First-principles data

| Formula | Space group | System | Functional | Result |
|---|---|---|---|---|
| trigonal ordered Hf0.25Zr0.75Se2 | P-3m1, no. 164 | +1% (0001) biaxial strain | PBE+D3(BJ) | volume 25 Å³ per atom |
| hexagonal In2GaAlO6 | P-6m2, no. 187 | +1.6% uniaxial strain parallel to [0001] | optB88-vdW | mean electron effective mass 0.23 electron masses |